Computed values

Crystal & Space group & Functional & Result \\
\hline
Am(CO3)F & P-62m, No. 189 & r2SCAN & net magnetic moment μ 0.33 Bohr magnetons per atom \\
rubidium tantalum bromide (Rb2TaBr6) & Fm-3m, No. 225 & r2SCAN+rVV10 & conduction-band effective mass 1.70 m_0 \\